{"compound": "GdFe2Ge2", "space_group": "I4/mmm", "method": "GGA-PBEsol", "remark": "doubtful: the run may have ended in a false, metastable or unconverged electronic or spin state", "total magnetic moment per atom [Bohr magnetons per atom]": 1.3}